monoclinic Mo1 Se2 Te2 Zr1 in Pm, #6, neutral V(Mo) defect, 24-atom cell, from the pure elements | DFT (LDA) | formation energy E_f 3.4 eV
orthorhombic Ag2 Mg1 in Immm, #71, (001) face, 4.4 Å film | EAM (force field) | surface energy γ 1.1 J/m²